Calculated properties

When YBi15O24 [Pm] is calculated with DFT (r2SCAN), the Bi–O nearest-neighbor distance is 2.06 Å and the Y–O nearest-neighbor distance is 2.12 Å.